Computed values

r²SCAN run on Gd₁₀S₁₉ in No. 86 finished: calculated density = 5.95 g/cc, energy relative to competing phases = -8 meV atom⁻¹, cohesive energy = 5.37 eV per atom
r²SCAN run on Hf2TcGa2 in P4/mbm finished: calculated density = 11.55 g/cc, energy relative to competing phases = -4 meV atom⁻¹, cohesive energy = 5.51 eV per atom, density of states at the Fermi energy = 0.30 per eV per atom
r²SCAN run on KMnAs in No. 129 finished: calculated density = 3.78 g/cc, energy relative to competing phases = -155 meV atom⁻¹, cohesive energy = 3.01 eV per atom
r2SCAN+U run on Ca₁₀AlTi₈TaSi₁₀O₅₀ in No. 2 finished: calculated density = 3.74 g/cc, energy relative to competing phases = 1 meV atom⁻¹
r2SCAN+U run on SrMn2F6 in Pnma finished: calculated density = 4.00 g/cc, energy relative to competing phases = 9 meV atom⁻¹
r²SCAN run on Sc₆Co₂Al in No. 71 finished: calculated density = 3.91 g/cc, energy relative to competing phases = 13 meV atom⁻¹, cohesive energy = 4.38 eV per atom, density of states at the Fermi energy = 0.85 per eV per atom
r²SCAN run on Zr6Zn23Si in Fm-3m finished: calculated density = 7.47 g/cc, energy relative to competing phases = -27 meV atom⁻¹, cohesive energy = 2.76 eV per atom, density of states at the Fermi energy = 0.24 per eV per atom
PBEsol run on La₃Sn₄ in No. 63 finished: calculated density = 7.05 g/cc, density of states at the Fermi energy = 0.46 per eV per atom
r2SCAN+rVV10 run on MgZnSeS in P3m1 finished: calculated density = 3.69 g/cc, energy relative to competing phases = 39 meV atom⁻¹, cohesive energy = 3.54 eV per atom
rev-vdW-DF2 run on 1T-TiS₂ in No. 164 finished: calculated density = 3.30 g/cc, energy relative to competing phases = -18 meV atom⁻¹, density of states at the Fermi energy = 0.14 per eV per atom; vs experiment: density 3.27 g/cm³ (C6)
r²SCAN run on Ca₃Ta₄O₁₂F₂ in No. 166 finished: calculated density = 6.30 g/cc, energy relative to competing phases = 21 meV atom⁻¹, cohesive energy = 6.93 eV per atom
r²SCAN run on Y₄IrGa₁₂ in No. 229 finished: calculated density = 7.33 g/cc, energy relative to competing phases = 18 meV atom⁻¹, cohesive energy = 4.05 eV per atom, density of states at the Fermi energy = 0.27 per eV per atom
r²SCAN run on Hf₂MoTl in No. 225 finished: calculated density = 13.70 g/cc, energy relative to competing phases = 173 meV atom⁻¹, density of states at the Fermi energy = 0.49 per eV per atom
r²SCAN run on Nb₂NiSi₂ in No. 71 finished: calculated density = 7.07 g/cc, energy relative to competing phases = -36 meV atom⁻¹, cohesive energy = 6.14 eV per atom, density of states at the Fermi energy = 0.24 per eV per atom
r2SCAN+rVV10 run on CdZn2Se3 in Cc finished: calculated density = 5.48 g/cc, energy relative to competing phases = 7 meV atom⁻¹, cohesive energy = 2.92 eV per atom
r²SCAN run on Cs₃Sr₂Cl₇ in No. 139 finished: calculated density = 2.99 g/cc, energy relative to competing phases = 13 meV atom⁻¹, cohesive energy = 3.79 eV per atom